Relaxed structures from a DFT study of these cases:
- bulk polar (Pca21) Hf0.5Zr0.5O2; ordered alloy, stress-free
- bulk CsCl-type CoAl; stress-free
- a shorted capacitor of polar (Pca21) Hf0.5Zr0.5O2 (001) between CoAl(110) electrodes; 8 cation planes thick, ordered alloy, CsCl-type CoAl strained to fit the film, abrupt single-domain model

They can include metastable forms, forms that only their symmetry keeps from distorting, and reference structures, such as a clean host or a free molecule. Many lattices were held, and may come from another functional. Learned potentials proposed many of the starting structures, and made any amorphous part.

A periodic stack of film and electrode (40 Al, 40 Co, 24 Hf, 95 O and 24 Zr atoms), relaxed in r2SCAN+rVV10 with its third lattice vector free:
223
Lattice="5.2453 0 0 0.0046 15.1053 0 1.0266 3.3097 31.0715" pbc="T T T"
Hf 5.048 4.967 0.051
Hf 5.051 14.972 0.117
Zr 2.423 7.622 0.173
O 0.725 1.599 0.648
O 3.32 10.916 0.589
O 0.671 11.63 0.621
O 3.323 0.923 0.699
O 3.323 5.926 0.748
O 0.673 6.61 0.801
O 4.008 3.52 1.185
O 1.362 3.967 1.203
O 4.009 8.586 1.315
O 1.334 9.044 1.291
O 3.984 13.583 1.271
O 1.357 14.034 1.277
Hf 0.156 2.59 2.509
Zr 2.764 4.93 2.546
Hf 0.16 12.637 2.527
Hf 0.147 7.626 2.607
Zr 2.789 9.987 2.558
Zr 2.772 15.001 2.573
O 4.569 0.857 3.168
O 1.909 1.621 3.183
O 4.542 5.903 3.232
O 1.934 6.672 3.2
O 4.56 10.945 3.215
O 1.934 11.707 3.166
O 3.852 3.531 3.752
O 1.199 3.962 3.764
O 3.855 8.595 3.82
O 1.224 9.015 3.814
O 3.864 13.613 3.79
O 1.212 14.022 3.794
Zr 2.429 2.579 5.068
Hf 5.05 4.913 5.068
Zr 2.438 7.613 5.104
Hf 5.063 9.947 5.095
Zr 2.447 12.65 5.084
Hf 5.067 14.98 5.065
O 3.279 0.829 5.668
O 0.653 1.599 5.712
O 3.274 5.861 5.69
O 0.642 6.648 5.708
O 3.288 10.914 5.711
O 0.667 11.673 5.733
O 3.992 3.526 6.299
O 1.348 3.961 6.304
O 4 8.575 6.342
O 1.351 9 6.335
O 4.007 13.609 6.32
O 1.36 14.029 6.324
Hf 5.397 2.596 7.584
Zr 2.775 4.931 7.602
Hf 5.403 7.617 7.611
Zr 2.777 9.954 7.621
Hf 5.404 12.66 7.596
Zr 2.782 15.004 7.597
O 1.935 1.638 8.191
O 4.577 5.871 8.193
O 1.952 6.691 8.178
O 1.926 11.698 8.249
O 4.569 15.959 8.223
O 4.561 10.939 8.252
O 3.866 3.53 8.826
O 1.213 3.969 8.835
O 3.862 13.611 8.848
O 3.862 8.575 8.865
O 1.227 9.008 8.853
O 1.219 14.033 8.86
Zr 2.431 2.596 10.11
Hf 5.045 4.925 10.114
Hf 5.066 9.935 10.114
Zr 2.439 12.662 10.135
Hf 5.055 14.989 10.11
Zr 2.421 7.595 10.15
O 3.22 5.808 10.607
O 0.586 6.712 10.639
O 0.637 1.622 10.708
O 3.298 10.92 10.745
O 3.269 15.924 10.709
O 0.664 11.664 10.826
O 3.961 3.517 11.348
O 1.337 3.979 11.351
O 3.999 8.587 11.389
O 1.318 9.025 11.376
O 4.006 13.602 11.382
O 1.353 14.044 11.402
Hf 5.401 2.608 12.585
Zr 2.785 4.955 12.635
Zr 2.763 9.967 12.598
Zr 2.804 15.03 12.633
Hf 5.406 7.595 12.652
Hf 5.43 12.676 12.654
O 4.669 5.751 12.942
O 2.055 6.835 12.918
O 1.965 1.681 13.155
O 4.629 15.919 13.203
O 1.975 11.742 13.271
O 4.501 11.008 13.414
O 3.921 3.475 13.867
O 1.209 3.982 13.86
O 3.851 8.628 13.894
O 1.271 9.09 13.903
O 3.911 13.615 13.91
O 1.276 14.056 13.975
Zr 2.404 2.658 15.086
Hf 4.997 4.955 15.066
O 3.062 5.644 15.052
O 5.665 6.886 15.068
Zr 2.384 7.542 15.056
Hf 5.052 9.91 15.111
Hf 5.038 15.026 15.124
Zr 2.472 12.709 15.171
O 3.191 15.927 15.551
O 0.613 16.765 15.641
O 0.851 11.608 15.658
O 3.841 3.485 16.425
O 1.227 4.013 16.382
O 3.927 8.578 16.399
O 3.731 11.175 16.401
O 3.922 13.727 16.442
O 1.22 9.119 16.472
O 1.259 13.959 16.565
O 2.053 6.909 17.128
O 4.642 5.738 17.259
Hf 5.21 12.455 17.414
Hf 5.355 2.588 17.517
Zr 2.681 5.048 17.461
Hf 5.399 7.583 17.491
Zr 2.734 15.189 17.534
Zr 2.73 9.739 17.708
O 4.649 15.871 17.954
O 2.028 17.01 17.966
O 1.617 11.466 18.196
Co 4.806 5.156 19.178
Al 0.759 10.708 19.777
Co 4.706 8.809 19.895
Co 2.051 12.651 19.895
Co 2.053 16.428 19.907
Co 4.675 16.451 19.903
Al 3.448 3.284 19.992
Co 2.123 5.084 19.99
Al 3.404 6.956 19.971
Co 4.688 12.634 20.007
Al 0.74 14.52 19.973
Co 2.093 8.878 20.069
Al 0.738 3.306 20.156
Al 0.797 6.933 20.161
Al 3.448 10.743 20.23
Al 3.383 14.489 20.175
Al 0.765 5.079 22.029
Al 3.431 5.074 21.985
Al 0.767 12.607 22.006
Al 0.764 16.402 22.016
Al 3.39 16.4 22.021
Co 2.092 3.187 22.084
Co 4.698 3.155 22.137
Co 2.105 6.948 22.134
Al 0.773 8.846 22.065
Al 3.402 8.846 22.083
Co 2.064 10.736 22.146
Al 3.388 12.611 22.083
Co 2.058 14.505 22.094
Co 4.709 14.505 22.12
Co 4.705 6.976 22.157
Co 4.73 10.731 22.165
Al 3.39 3.169 24.107
Al 6.019 3.168 24.13
Co 2.083 5.066 24.084
Co 4.712 5.065 24.069
Co 2.076 12.622 24.136
Co 4.712 12.613 24.148
Al 3.398 14.501 24.138
Al 6.011 14.504 24.143
Co 2.084 16.38 24.092
Co 4.704 16.377 24.118
Al 3.397 6.963 24.176
Al 6.021 6.961 24.173
Co 2.084 8.843 24.173
Co 4.71 8.851 24.183
Al 3.393 10.728 24.194
Al 6.02 10.726 24.189
Co 2.106 3.171 26.121
Co 4.679 3.173 26.12
Al 3.396 5.069 26.069
Al 6.015 5.057 26.168
Co 2.077 6.948 26.226
Co 4.709 6.949 26.223
Co 2.054 10.722 26.239
Co 4.734 10.725 26.243
Al 3.393 12.615 26.193
Al 6.018 12.624 26.21
Co 2.084 14.516 26.167
Co 4.706 14.512 26.177
Al 3.399 16.4 26.167
Al 6.016 16.407 26.154
Al 3.395 8.839 26.26
Al 6.014 8.824 26.272
Al 6.011 3.228 28.097
Co 2.228 4.964 28.075
Co 4.557 4.972 28.089
Co 2.096 16.4 28.146
Al 3.396 10.752 28.188
Co 2.071 12.707 28.19
Co 4.717 12.705 28.176
Al 3.392 14.527 28.25
Co 4.695 16.392 28.166
Al 3.394 7.006 28.317
Co 2.04 8.915 28.273
Co 4.753 8.915 28.294
Al 6.019 14.573 28.25
Al 6.008 6.76 28.42
Al 6.017 10.8 28.832
Al 3.393 3.158 28.885
O 2.066 7.411 29.677
O 4.703 7.428 29.707
O 2.001 11.78 29.902
O 4.737 11.816 29.883
O 2.097 17.307 29.869
O 4.658 17.337 29.891
Zr 3.469 5.88 31.033
Hf 6.081 13.175 31.048
Zr 3.451 15.967 31.045
